N on S's site in 1T-ZrS2 [P-3m1] was studied in hybrid DFT (HSE06) (remark: further charges may be stable), where its transition level above valence band (+1/-1) equals 0.06 eV and its transition level below conduction band (+1/-1) equals 1.65 eV.

A neutral oxygen vacancy in dinickel orthosilicate olivine (site 4c at 0.06 0.25 0.72, O-rich) was studied in r2SCAN+U, where its defect formation energy equals 5.64 eV.

the Sc₆Al₂O (110) surface [Fm-3m] (terminated by 4 Sc over Sc₂Al₂O) was studied in DFT (r2SCAN), where its work function equals 3.06 eV.

Within hybrid DFT (HSE06), the (0001) surface of YAl3C3 [P63/mmc] (ending in half a plane of Y over C, from the bulk band edges) is found to have an ionization energy of 1.92 eV.

Within hybrid DFT (HSE06), the arsenic-fluorine pair (As_Si–Fᵢ) in diamond cubic elemental silicon [Fd-3m] is found to have a transition level above valence band (+2/0) of 0.26 eV and a transition level below conduction band (+2/0) of 0.89 eV.

Interstitial magnesium in ordered Mg₀.₅Cd₀.₅O [R-3m] was studied in r2SCAN with HSE06 band edges (remark: further charges may be stable), where its unpaired electrons (charge +2) equals 0.00 and its unpaired electrons (charge +1) equals 1.

Boron substituting for silicon in dipotassium disilicate [Cc] (site 4a at 0.34 0.48 0.64, in the growth that favours it most) was studied in r2SCAN with HSE06 band edges, where its formation energy with Fermi level in mid gap equals 0.80 eV.

Within DFT (r2SCAN), the (001) surface of Pt4Zn3Al [I4/mmm] (ending in half a plane of Zn over 2 Pt) is found to have a surface energy of 1.61 J/m2.

Within r2SCAN+rVV10 with HSE06 band edges, tin substituting for indium in AgInTeSe [Cc] (in the growth that favours it most) is found to have a formation energy with Fermi level in mid gap of 0.41 eV.

Interstitial hydrogen diffusion in zinc blende ZnTe (charge state -1) was studied in hybrid DFT (HSE06) (remark: this method missed its lab check), where its migration barrier (in all three dimensions) equals 1.00 eV.

Within r2SCAN+rVV10 with HSE06 band edges, a tellurium-on-selenium antisite in ordered GeTe₀.₅Se₀.₅ [R3m] (in the growth that favours it most) (remark: further charges may be stable) is found to have a formation energy with Fermi level in mid gap of -0.09 eV.

Within r2SCAN with HSE06 band edges, N vacancy in BeGeN2 [I-42d] is found to have a unpaired electrons (charge +1) of 0.00, a unpaired electrons (charge 0) of 1 and a unpaired electrons (charge -1) of 0.00.